Calculated properties

crystal & space group & case & method & remark & result \\
\hline
PbZrO3 & Pbam & Bi on Pb's site, on the 4h site with 8 O neighbours at a mean 2.73 Å & HSE06 & this charge state isn't settled & shortest Bi–O separation, defect charge +3 2.21 angstrom; displacement of Bi from the lattice site in charge state +3 0.65 angstrom; shortest Bi–O separation, defect charge +1 2.18 angstrom; displacement of Bi from the lattice site in charge state +1 0.22 angstrom; shortest Bi–O separation, defect charge -5 3.04 angstrom; displacement of Bi from the lattice site in charge state -5 1.06 angstrom \\
YAG (Y3Al5O12) & Ia-3d & Bi on Y's site & r2SCAN & - & shortest Bi–O separation, defect charge +2 2.21 angstrom; displacement of Bi from the lattice site in charge state +2 0.01 angstrom; shortest Bi–O separation, defect charge +1 2.30 angstrom; displacement of Bi from the lattice site in charge state +1 0.00 angstrom; shortest Bi–O separation, defect charge 0 2.37 angstrom; displacement of Bi from the lattice site in charge state 0 0.01 angstrom \\